Calculated properties

## AgCuHgGeTe$_{4}$ in I$\bar{4}$, Ga dopant on a Hg site, 1 of 5 replaced
GGA-PBEsol results
remark: doubtful
substitution energy E$_{sub}$: -0.05 eV

## Pd$_{6}$ZnBi in P4/mmm, Pb dopant on a Bi site, 1 of 4 replaced
GGA-PBEsol results
substitution energy E$_{sub}$: 0.15 eV

## Gd$_{2}$Mo$_{3}$O$_{12}$ in P$\bar{4}$2$_{1}$m, S dopant on an O site (site 3 of 4), 1 of 24 replaced
r²SCAN results
remark: doubtful: it includes the strain energy of another functional's geometry
substitution energy E$_{sub}$: 2.83 eV

## TiAl3-type TaPd$_{3}$, Mo dopant on a Pd site (site 1 of 2), 1 of 27 replaced
SevenNet-l3i5 (machine-learned potential) results
substitution energy E$_{sub}$: 1.15 eV

## BiTe2 in C2/m, S substituting for Te (site 3 of 4), 1 in 24
rVV10 results
substitution energy E$_{sub}$: -0.25 eV

## kesterite-type Cu$_{2}$ZnSnS$_{4}$, Re dopant on a Cu site (site 2 of 2), 1 of 8 replaced
PET-OMat-S (machine-learned potential) results
substitution energy E$_{sub}$: 2.95 eV

## AgGa$_{2}$AsSe$_{2}$ in I$\bar{4}$m2, Sn dopant on a Ga site, 1 of 10 replaced
r²SCAN+D3(BJ) results
substitution energy E$_{sub}$: 1.33 eV

## ZrSnS$_{2}$Te$_{2}$ in P3m1, Bi dopant on a Sn site (next to 6 S), 1 of 8 replaced
r²SCAN+D3(BJ) results
substitution energy E$_{sub}$: 0.45 eV

## MgPd$_{7}$As$_{2}$Te$_{2}$ in I4/mmm, Se dopant on a Te site, 1 of 4 replaced
r²SCAN results
substitution energy E$_{sub}$: 0.23 eV

## Heusler TiCo$_{2}$Al, Ir dopant on a Co site, 1 of 16 replaced
r²SCAN results
remark: doubtful: it includes the strain energy of another functional's geometry
substitution energy E$_{sub}$: -1.13 eV

## BaPtP$_{2}$ in P2/m, Pd dopant on a Pt site, 1 of 8 replaced
PET-OMat-S (machine-learned potential) results
substitution energy E$_{sub}$: 0.46 eV

## Y2Pd6B in Fm-3m, Zn substituting for Pd, 1 in 24
r²SCAN results
substitution energy E$_{sub}$: 1.36 eV

## Sc$_{2}$TiRh$_{5}$B$_{2}$ in P4/mbm, C dopant on a B site, 1 of 8 replaced
vdW-DF results
remark: doubtful: it includes the strain energy of another functional's geometry
substitution energy E$_{sub}$: 1.97 eV

## tetragonal WO$_{3}$ in P4/nmm, Te dopant on a W site, 1 of 8 replaced
GGA-PBEsol results
substitution energy E$_{sub}$: 5.47 eV

## Y$_{5}$Ge$_{2}$O$_{12}$ in C2/m, S dopant on an O site (site 3 of 4), 1 of 24 replaced
SevenNet-l3i5 (machine-learned potential) results
substitution energy E$_{sub}$: 1.96 eV

## BaScB$_{2}$O$_{6}$ in R$\bar{3}$, Si dopant on a B site, 1 of 8 replaced
GGA-PBEsol results
substitution energy E$_{sub}$: -1.42 eV

## Li2YScSe4 in P2/m, Pb substituting for Sc, 1 in 4
optB88-vdW results
remark: doubtful: it includes the strain energy of another functional's geometry
substitution energy E$_{sub}$: 4.26 eV

## PbGeTeO6 in P312, S substituting for Te, 1 in 6
HSE results
remark: doubtful: it includes the strain energy of another functional's geometry
substitution energy E$_{sub}$: 1.44 eV

## Ti2NbCo6Al3 in Pmm2, Mg substituting for Ti (next to 4 Al and 8 Co), 1 in 8
GAM results
remark: doubtful: it includes the strain energy of another functional's geometry
substitution energy E$_{sub}$: 0.87 eV

## ZrIrP in P31m, Fe dopant on an Ir site, 1 of 9 replaced
MACE-MPA-0 (machine-learned potential) results
substitution energy E$_{sub}$: -0.05 eV

## B2 IrAl in Pm$\bar{3}$m, Li dopant on an Al site, 1 of 16 replaced
PET-OMat-S (machine-learned potential) results
substitution energy E$_{sub}$: 0.01 eV

## Nb$_{3}$Ni in Pm$\bar{3}$n, Co dopant on a Ni site, 1 of 8 replaced
r²SCAN-L results
remark: doubtful: it includes the strain energy of another functional's geometry
substitution energy E$_{sub}$: 0.11 eV

## SrScPt$_{2}$In in I$\bar{4}$m2, Hg dopant on an In site, 1 of 5 replaced
r²SCAN+SOC results
substitution energy E$_{sub}$: 0.56 eV

## B19 TiAu martensite, Hf dopant on a Ti site, 1 of 16 replaced
MACE-MPA-0 (machine-learned potential) results
substitution energy E$_{sub}$: -0.07 eV